crystal; symmetry; method; result
rhombohedral Y3Sc5S8; R-3m, No. 166; HSE06 hybrid DFT; calculated energy gap 0.00 eV
tetragonal LaNiIrSnP; P4/nmm, No. 129; r2SCAN meta-GGA; ρλ product along the least favorable axis 25.8 ×10⁻¹⁶ Ω m²